Calculated properties

Crystal	Case	Functional	Remark	Result
amorphous In-Ga-Zn oxide (In:Ga:Zn = 4:1:1)	O atom (bonded to 2 In, 1 Ga and 1 Zn; 2.52 Å from the defect) at an O vacancy with one H 3.6 Å away (charge -1; as H on metal; the missing O was bonded to 2 In, 1 Ga and 1 Zn; the metals nearest to the vacant site are Zn at 1.8 Å, In at 1.8 Å, Zn at 2.5 Å, In at 2.7 Å and In at 3.5 Å)	r2SCAN meta-GGA	such values missed their lab check; a learned potential made the glass; it may ionize in a larger cell; metals trap two of the electrons, and in HSE06 such forms are almost never as stable as charge +1; the sign means little, as η is near 1	quadrupole coupling C_Q of ¹⁷O 2.86 MHz; field-gradient asymmetry η 0.92
w-aluminium nitride	Y-B pair (Y_Al–B_Al), charge -1, Cs symmetry, atom: the defect's B, with 3 N and 2 Al as neighbours	r2SCAN meta-GGA	-	single-atom (Einstein) wavenumber (stiffest axis, with all other atoms held) 813 cm-1; single-atom (Einstein) wavenumber (middle axis, with all other atoms held) 712 cm-1; single-atom (Einstein) wavenumber (softest axis, with all other atoms held) 554 cm-1